1. Zn6S5Se (P31m, trigonal): rev-vdW-DF2 V/N 20.6 Å^3/atom